{"compound": "iodine replacing one silicon atom in the outermost layer of the (210) surface of TiSi terminated by silicon and titanium", "system": "lattice parameters b < c < a, I relaxed off-site", "method": "rev-vdW-DF2", "I height above the topmost atoms of the clean surface [Å]": 1.35, "Δr(I) relative to the lattice site [Å]": 1.56, "I–Ti nearest-neighbour distance [Å]": 2.79, "partial charge on I from Bader analysis [e]": -0.60, "maximum atomic displacement d_max in the host [Å]": 0.14}
{"compound": "polar Pca2_1 Hf₀.₅Zr₀.₅O₂(111) slab between the (0001) faces of two ruthenium electrodes shorted together", "system": "6 cation planes thick, ordered alloy, hcp Ru strained to fit the film, abrupt single-domain model, polarization counted from cubic fluorite, with Nb in place of the metal of the electrode's first plane at its top interface", "method": "LDA on r2SCAN+rVV10 geometries", "remark": "not checked against measurements", "difference in average electron barrier height of the two interfaces (polarization up minus down) [eV]": 0.00, "energy difference between the two polarisation directions (upward minus downward) [J m⁻²]": 0.19}
{"compound": "wurtzite AlN", "space_group": "P63mc", "system": "Ca on Al's site next to interstitial H, charge +1, C1 symmetry, local vibrational mode: the highest of 3, mainly a stretch of N-H", "method": "r2SCAN", "Δω_harm (H→D at the defect) [1/cm]": -903.6, "H/D wavenumber ratio in the harmonic approximation on deuteration of the defect": 1.371, "isotopic shift in harmonic frequency on replacing ¹⁴N with ¹⁵N at a site 1.02 Å from the defect's H [1/cm]": -6.8}
{"compound": "gaseous Mo(OH)4", "method": "ωB97M-V//ωB97X-D3(BJ)", "remark": "the singlet is spin-contaminated, so the true gap may be twice this", "spin-state splitting (singlet minus triplet) [kJ mol⁻¹]": 25.8}
{"compound": "rutile-structured TiO₂ with Ti-site co-substitution of 2 Al and 1 Mo per 8-f.u. supercell", "system": "lowest-energy ordering found, stress-free Imm2 structure, ideal rutile setting with a ≤ b", "method": "PBEsol on r2SCAN+rVV10 geometries", "remark": "not checked against measurements; functionals give different space groups", "mean Born dynamical charge of aluminum in the a direction [e]": 4.06, "mean Born charge of aluminum in the b direction [e]": 4.06}
{"compound": "beta-Si3N4", "space_group": "P63/m", "system": "Se on N's site, charge -2, spin 1/2, on the N site with 3 Si at a mean 1.74 Å, about C1 symmetry, nucleus: Si with 4 N at 1.70 to 1.75 Å, 5.51 Å from the atom with the most spin", "method": "HSE06", "remark": "this charge is never the stable one", "site spin magnetisation (Voronoi-cell integration) [electrons]": 0.004, "net s-electron spin within the atom's projector augmented-wave sphere [electrons]": 0.002, "p-orbital spin population in the atom's PAW sphere [electrons]": 0.002}
{"compound": "otherwise H-covered Si(001)-2×1 with rebonded SB steps", "system": "reaction SiH3Cl(g) → SiH2Cl* + H* (dissociative adsorption) at the two atoms of the upper terrace's last dimer (bare Si and bare Si), 4.73 nm² cell", "method": "HSE06-D3(BJ)//r2SCAN+rVV10", "remark": "r2SCAN+rVV10 missed its lab check on barriers", "barrier height referenced to the adsorbed state [eV]": 0.26, "apparent barrier referenced to separated reactants [eV]": -0.17, "reverse barrier height Eb,rev [eV]": 2.23, "energetic span of the reaction path (largest rise from any state to a later one) [eV]": 0.26}
{"compound": "gallium arsenide", "system": "Be_{Ga}-V_{As} associate, q = -1, S = 1/2, approximate Cs symmetry", "method": "r2SCAN on HSE06 geometries", "remark": "this charge is never the stable one", "total net spin on arsenic atoms [electrons]": 0.35, "total net spin on beryllium atoms [electrons]": 0.00, "total net spin on gallium atoms [electrons]": 0.65}
{"compound": "CoF₂ (110)", "system": "reaction Co* + F* + Al(CH3)3(g) → Co(CH3)* + AlF(CH3)2(g) at a top Co atom (originally bonded to 5 F), A = 1.25 nm² per surface cell", "method": "HSE06-D3(BJ)//r2SCAN+rVV10", "remark": "not checked against measurements", "reaction energy of the ligand's uptake [eV]": 0.23}
{"compound": "the reaction Ir(C2H4)2(acac)* → Ir(CH3C(O)CC(CH3)O)(C2H4)2* + H* on Ir(211) precovered with 2.2 Si per nm²", "system": "1.82 nm² cell, acac: acetylacetonate", "method": "RPBE//rev-vdW-DF2", "remark": "the clean surface's value is doubtful; it binds differently on the clean surface", "TS energy shift, covered minus clean surface, gas-referenced [eV]": 0.05}
{"compound": "InAl₃As₄", "space_group": "P-43m", "system": "point defect Ti_{Al}, ordered alloy", "method": "HSE06", "closest titanium–arsenic distance, charge state +1 [Å]": 2.48, "titanium displacement from the lattice site in the +1 charge state [Å]": 0.01, "closest titanium–arsenic distance, charge state 0 [Å]": 2.54, "titanium displacement from the lattice site in the 0 charge state [Å]": 0.01, "closest titanium–arsenic distance, charge state -1 [Å]": 2.58, "titanium displacement from the lattice site in the -1 charge state [Å]": 0.01}
{"compound": "Pd diffusion along the Σ5 (310)[001] symmetric tilt grain boundary in fcc Rh", "method": "RPBE", "remark": "the same calculation in r2SCAN missed its lab check", "ΔE_sub of Pd relative to the most stable Pd state there [eV]": 0.00, "energy difference between the substitutional Pd–vacancy pair on Rh sites and the most stable state of Pd there [eV]": 1.16, "energy of the Pd interstitial/interstitialcy relative to the lowest-energy Pd configuration there [eV]": 0.98}
{"compound": "CHOH* → HCO* + H* step on the (101) face of Al/Cu-terminated θ-CuAl₂", "method": "harmonic transition-state theory on RPBE//rev-vdW-DF2", "remark": "the surface itself rearranges", "log10 of the site-normalized backward rate constant in s⁻¹ at unit coverages, 300 °C": 3.7}
{"compound": "cubic Y2O3", "space_group": "Ia-3", "system": "Sc on Y's site, in its lowest form at each charge", "method": "DD-r2SCAN", "remark": "not checked against measurements", "ΔV_rel (q = -1, EF = EV) [Å3]": -4.5, "ΔV_rel (q = -1, EF = EC) [Å3]": -9.2}
{"compound": "an extra Sb atom in amorphous La2O3", "system": "charge +2, Fermi level at mid-gap, mean over cells' lowest sites", "method": "DD-PBE0 on r2SCAN geometries", "remark": "not checked against measurements; a learned potential made the glass; the glass settled further in some cells; this method may prefer other sites", "E_sol (ref. free Sb atom) [eV]": -2.53}
{"compound": "4H-silicon carbide", "system": "Mg_{Si}-O_{C} associate, 4H polytype, charge 0, on the Si site with 4 C at 1.88 to 1.89 Å and the C site with 4 Si at 1.88 to 1.90 Å, atom: O with 3 Si at 1.91 to 1.92 Å and 1 Mg at 2.12 Å, part of the defect", "method": "HSE06 ΔSCF on r2SCAN geometries", "remark": "such values missed their lab check", "O 1s XPS chemical shift vs. O on the C site (q = +2) [eV]": -0.81}
{"compound": "amorphous In-Ga oxide (In:Ga = 1:5)", "system": "hydroxyl's O at interstitial H (charge -1; with two electrons trapped on metals)", "method": "r2SCAN", "remark": "such values missed their lab check; a learned potential made the glass; some sites may ionize in a larger cell; some sites aren't minima in HSE06; most sites include a lasting rearrangement of the glass; most sites are probably less stable than at charge +1", "mean absolute nuclear quadrupole coupling constant C_Q of oxygen-17 across the 12 sites bonded to 1 indium and 1 gallium neighbours [MHz]": 6.27, "mean absolute nuclear quadrupole coupling constant C_Q of oxygen-17 across the 3 sites bonded to 1 indium and 2 gallium neighbours [MHz]": 6.34}
{"compound": "amorphous In-Ga-Zn oxide (In:Ga:Zn = 2:3:1)", "system": "O atom (neighbours Ga at 1.85 Å (which has 4 O), In at 2.10 Å (6 O), In at 2.12 Å (5 O)), defect-free, quenched sample 4, 1 eV broadening, energy scale calibrated to ZnO's measured peak", "method": "r2SCAN with a full core hole", "remark": "such values missed their lab check; a learned potential made the glass", "oxygen K-edge photoabsorption onset (defined by σ reaching 0.25 Mb) [eV]": 531.76, "normalized first moment of the O K-edge XAS spectrum over 528–548 eV [eV]": 538.54, "1st peak energy in O K-XANES (of 4 peaks) [eV]": 533.1, "O K-edge photoabsorption peak location (no. 2 of 4) [eV]": 535.0, "E_peak (O K-edge absorption, peak 3 of 4) [eV]": 538.0, "photon energy of the 4th of 4 absorption maxima at the oxygen K edge [eV]": 544.9}
{"compound": "the transition state of the gas-phase ligand exchange Pt(CH3)2(cod) + TiCl4 → Pt(CH3)(cod)Cl + Ti(CH3)Cl3", "system": "singlet path; cod: 1,5-cyclooctadiene", "method": "ωB97X-D3(BJ)", "distance between the Ti and C atoms of the bond being made [Å]": 2.19, "forming-bond Ti-C Mayer BO": 0.87}
{"compound": "vitreous TiO₂", "system": "reaction Ti-O + H2S → Ti-SH + H-O of one molecule with one Ti-O bond, one site selected for a low-lying transition state and product, d(Ti–O) = 2.08 Å, ∠Ti–O–Ti = 143°, attacked Ti with 5 O neighbors, leaving O with 2 Ti", "method": "r2SCAN+rVV10", "remark": "a learned potential made the glass; other bonds change too; the attacked bond doesn't fully break; includes a lasting rearrangement of the glass", "ZPE correction to the TS energy (relative to the gas-phase molecule and the empty glass) [eV]": 0.01, "ZPE-corrected minus uncorrected reaction energy (both measured from the free gas and the empty glass) [eV]": 0.15}
{"compound": "O diffusion along the coincidence interface of Rh(111) with TiN(001)", "system": "16:11 coincidence cell, rotation angle 4.3°, TiN strained by 2.4% and -0.8%", "method": "r2SCAN", "remark": "this method missed its lab check; an idealized interface", "energy change on segregation from the lowest-energy site in bulk Rh (negative if energetically favourable) [eV]": -2.03}
{"compound": "gaseous PO(OH)2", "system": "name: dihydroxooxophosphorus", "method": "binary-encounter-Bethe (BEB) theory on Hartree-Fock orbitals with an ωB97M-V threshold", "remark": "this method missed its lab check", "maximum total electron ionization cross section σ_max [Å²]": 7.16}
{"compound": "amorphous In-Ga-Zn oxide (In:Ga:Zn = 4:2:3)", "system": "O atom (bonded to 1 In and 2 Ga; 2.84 Å from the defect) at an O vacancy with one H 2.2 Å away (charge -1; as H on metal; the missing O was bonded to 1 In, 1 Ga and 2 Zn; the metals nearest to the vacant site are Zn at 1.4 Å, Ga at 1.5 Å, Zn at 2.0 Å, In at 2.4 Å and Zn at 3.4 Å)", "method": "LAK on r2SCAN geometries", "remark": "such values missed their lab check; a learned potential made the glass; it may ionize in a larger cell; metals trap two of the electrons, and in HSE06 such forms are almost never as stable as charge +1", "¹⁷O quadrupolar coupling constant C_Q [MHz]": 4.96}
{"compound": "*Ru(CH₂CHCHCH₂)(CO)₃ → *Ru(CH₂CHCHCH)(CO)₃ + *H on Ru(0001) predosed with oxygen to 10.1 atoms nm⁻²", "system": "lateral cell area: 1.59 nm²", "method": "harmonic transition-state theory on optB88-vdW//rev-vdW-DF2", "remark": "the same calculation in rev-vdW-DF2 missed its lab check on clean surfaces' barriers; may be too fast, as any rise to the separated fragments isn't counted", "log10 of the reactive uptake coefficient at 300 °C, excluding site blocking by the layer": -3.7}
{"compound": "germanium", "space_group": "Fd-3m", "system": "Cr substituting for Ge at the Lomer dislocation, Burgers vector 1/2⟨110⟩, line along ⟨110⟩, glide plane (001), core structure: 5/7 ring, one defect per 16.1 Å of line", "method": "r2SCAN", "remark": "the crystal between the cell's cores is strongly sheared", "d_min(Cr–X) in bulk, X = any neighboring atom, charge state 0 [Å]": 2.45, "Löwdin atomic charge on Cr in the bulk (q = 0) [e]": 0.78, "local magnetic moment of Cr in the bulk host, charge state 0 (Hirshfeld partitioning) [μB]": 3.06, "V_rel in bulk (charge state 0) [Å3]": 1.4}
{"compound": "amorphous HfO2 on amorphous InGaZn4O7", "system": "O vacancy (charge 0; 3.1 Å into the amorphous HfO2 from the interface; nearest its centre are Zn at 1.7 Å, Hf at 2.1 Å and Hf at 2.1 Å) in a stack", "method": "PBEsol on HSE06 geometries", "remark": "atoms' shifts narrowly missed their lab check; one small model of the interface; includes a wider rearrangement of the stack", "initial-state Zn 2p binding energy shift due to the defect, for a single atom 1.7 Å from the defect centre [eV]": 0.34, "defect-induced Hf 4f core-level binding energy shift (initial-state approximation, single atom at 2.1 Å from the defect centre, lower-valued of 2 groups there) [eV]": -0.30, "defect-induced Hf 4f XPS binding energy shift in the initial-state approximation for the one atom of the higher-valued of 2 types located 2.1 Å from the center of the defect [eV]": 0.38, "initial-state O 1s binding energy shift due to the defect, for a single atom 2.3 Å from the defect centre [eV]": -0.09, "initial-state O 1s binding energy shift due to the defect, for a single atom 2.5 Å from the defect centre [eV]": 0.38, "initial-state O 1s binding energy shift due to the defect, for a single atom 2.6 Å from the defect centre [eV]": 0.52}
{"compound": "gallium nitride", "space_group": "P6₃mc", "system": "cobalt on the gallium sublattice at a threading screw dislocation with b = [0001], b = [0001], u = [0001], lowest-energy core of those found, linear defect density 1/(10.4 Å)", "method": "r2SCAN", "distance between Co and its closest neighboring atom at the core, charge 0 [Å]": 1.88, "Löwdin atomic charge of Co at the dislocation core (defect charge state 0) [e]": 0.98, "Hirshfeld magnetic moment of Co at the dislocation core in charge state 0 [μB]": 1.79, "lowest-energy site to core center distance (q = 0) [Å]": 1.7, "Voronoi excess volume, before segregation, of its most favourable core site at charge 0 [%]": 7.6}
{"compound": "solid K4(OSiMe3)4", "system": "molecular crystal, space group F-43c, 2 formula units per primitive cell", "method": "rev-vdW-DF2", "volumetric mass density [g cm⁻³]": 1.284, "lattice constant [Å]": 17.447, "Γ-point frequency of the lowest optical branch [1/cm]": 35}
{"compound": "cubic SrTiO3 (Pm-3m) with H on 2.08% of the O sites (1.0×10²¹ cm⁻³)", "system": "periodic array of neutral dopants, at the undoped r2SCAN lattice, no spin-orbit coupling", "method": "r2SCAN", "remark": "not checked against measurements", "Fermi level relative to the conduction band minimum in the rigid-band model of the undoped host with the same number of electrons [eV]": 0.151, "DOS at the Fermi level in the rigid-band approximation (undoped host, same electron density) [per eV per cm³]": 1.3e+22}
{"compound": "amorphous Ga-Zn-O with Ga:Zn = 1:5", "system": "Zn atom (with a share of the trapped electrons; neighbours O at 1.95, 1.99 and 2.04 Å; nearest metal Zn at 2.41 Å; 1.83 Å from the defect) at an O vacancy holding one H (charge -1; as H on metal; the missing O was bonded to 4 Zn; nearest metals Zn at 1.6 Å, Zn at 1.8 Å, Zn at 1.8 Å, Zn at 2.5 Å and Zn at 3.4 Å)", "method": "LAK on r2SCAN geometries", "remark": "such values missed their lab check; a learned potential made the glass; metals trap two of the electrons, and in HSE06 such forms are almost never as stable as charge +1", "zinc-67 quadrupolar coupling C_Q [MHz]": 13.0, "EFG asymmetry parameter η": 0.14}
{"compound": "H₂(ads) → 2 H(ads) on Al-terminated RuAl(100), Cl precoverage 5.6 nm⁻²", "system": "lateral cell area: 1.07 nm²", "method": "optB88-vdW//rev-vdW-DF2", "remark": "not checked against measurements; the search may have missed a lower arrangement of the layer", "energy of reaction with all species adsorbed separately [eV]": -0.37}
{"compound": "protonolysis reaction Al(CH₃)₂Cl(g) + HBr(g) → Al(CH₃)₂Br(g) + HCl(g)", "method": "PW6B95-D3(BJ)//ωB97X-D3(BJ)", "ΔrH(298 K) [kJ mol⁻¹]": 1.0}